With r2SCAN+rVV10, we obtain for pseudomorphic Ir on Ag(110) (remark: this method missed its lab check on wetting; two layers have merged into one denser, buckled layer) an energy change per atom on transferring metal from its unstrained bulk to monolayer 3 of 0.74 eV.
With r2SCAN+rVV10, we obtain for Ni grown pseudomorphically on Au(110) (remark: this method missed its lab check on wetting; two layers have merged into one denser, buckled layer) an energy change per atom on transferring metal from its unstrained bulk to monolayer 3 of -0.03 eV.
Calculations on Re grown pseudomorphically on Au(110) with rev-vdW-DF2 (remark: the same calculation in r2SCAN+rVV10 missed its lab check on wetting) yield an energy change per atom on transferring metal from its unstrained bulk to monolayer 3 of -0.14 eV.
With RPBE, we obtain for Ti grown pseudomorphically on Mg(0001) (remark: the same calculation in r2SCAN+rVV10 missed its lab check on wetting; a layer relaxed to another structure in this method) an energy change per atom on transferring metal from its unstrained bulk to monolayer 3 of 0.27 eV.
Calculations on Os grown pseudomorphically on Cu(110) with r2SCAN+rVV10 (remark: this method missed its lab check on wetting) yield an energy change per atom on transferring metal from its unstrained bulk to monolayer 3 of 1.02 eV.
Calculations on Ag grown pseudomorphically on Pd(100) with rev-vdW-DF2 (remark: the same calculation in r2SCAN+rVV10 missed its lab check on wetting) yield an energy change per atom on transferring metal from its unstrained bulk to monolayer 3 of 0.02 eV.
Calculations on pseudomorphic Mo on bare c-TaN(100) with rev-vdW-DF2 (remark: the same calculation in r2SCAN+rVV10 missed its lab check on wetting; includes a change of the substrate itself; a soft, vacancy-free slab, unlike the real crystal; the slab's layers can slide, which moves energies by 0.2 eV) yield an energy change per atom on transferring metal from its unstrained bulk to monolayer 3 of 0.13 eV.
With PBEsol, we obtain for Os grown pseudomorphically on Ag(110) (remark: the same calculation in r2SCAN+rVV10 missed its lab check on wetting; two layers have merged into one denser, buckled layer) an energy change per atom on transferring metal from its unstrained bulk to monolayer 3 of 0.82 eV.
With rev-vdW-DF2, we obtain for a coherent epitaxial Pb layer on clean ZrN(100) (remark: the same calculation in r2SCAN+rVV10 missed its lab check on wetting; the program warned about an electronic state; a layer relaxed to another structure in this method) an energy change per atom on transferring metal from its unstrained bulk to monolayer 3 of 0.07 eV.
With rev-vdW-DF2, we obtain for Al grown pseudomorphically on Mo(110) (remark: the same calculation in r2SCAN+rVV10 missed its lab check on wetting; a layer relaxed to another structure in this method) an energy change per atom on transferring metal from its unstrained bulk to monolayer 3 of 0.04 eV.
Calculations on Pb grown pseudomorphically on W(100) with rev-vdW-DF2 (remark: the same calculation in r2SCAN+rVV10 missed its lab check on wetting; a layer relaxed to another structure in this method) yield an energy change per atom on transferring metal from its unstrained bulk to monolayer 3 of 0.16 eV and an energy per film atom to move the first monolayer from on top of the substrate to just below its top layer of 4.38 eV.
Calculations on pseudomorphic Re on bare c-TaN(100) with PBEsol (remark: the same calculation in r2SCAN+rVV10 missed its lab check on wetting; a layer relaxed to another structure in this method; includes a change of the substrate itself; a form with a torn or sheared substrate is lower; a soft, vacancy-free slab, unlike the real crystal; the slab's layers can slide, which moves energies by 0.2 eV) yield an energy change per atom on transferring metal from its unstrained bulk to monolayer 3 of 0.21 eV.
Calculations on a coherent epitaxial Pb layer on clean TaC(100) with RPBE (remark: the same calculation in r2SCAN+rVV10 missed its lab check on wetting; the program warned about an electronic state; a layer relaxed to another structure in this method) yield an energy change per atom on transferring metal from its unstrained bulk to monolayer 3 of 0.17 eV.
With PBEsol, we obtain for Ni grown pseudomorphically on Ir(110) (remark: the same calculation in r2SCAN+rVV10 missed its lab check on wetting; two layers have merged into one denser, buckled layer) an energy change per atom on transferring metal from its unstrained bulk to monolayer 3 of 0.08 eV.
With rev-vdW-DF2, we obtain for pseudomorphic Co on bare c-TaN(100) (remark: the same calculation in r2SCAN+rVV10 missed its lab check on wetting; includes a change of the substrate itself; a soft, vacancy-free slab, unlike the real crystal; the slab's layers can slide, which moves energies by 0.2 eV) an energy change per atom on transferring metal from its unstrained bulk to monolayer 3 of 0.11 eV.
Calculations on Rh grown pseudomorphically on Fe(100) with r2SCAN+rVV10 (remark: this method missed its lab check on wetting; the program warned about an electronic state) yield an energy change per atom on transferring metal from its unstrained bulk to monolayer 3 of 0.06 eV.